Computed values

| Compound | System | Theory | Remark | Initial-state chemical shift of the O 1s binding energy from its mean in the defect-free film [eV] | Initial-state contribution to the O 1s binding energy shift, referenced to the same atom with no defect present [eV] |
|---|---|---|---|---|---|
| a-InGaZnO4 cooled at a rate of 270 × 10¹² K/s | O atom (bonded to 2 In and 1 Ga; 2.35 Å from the defect) at an O vacancy (charge 0; the missing O was bonded to 1 In, 1 Ga and 2 Zn; nearest metals In at 1.6 Å, Zn at 1.8 Å, Ga at 2.3 Å, Zn at 2.8 Å and Ga at 3.4 Å) | DFT-r2SCAN | not checked against measurements; a learned potential made the glass; with the core hole its sign may differ | 0.02 | 0.28 |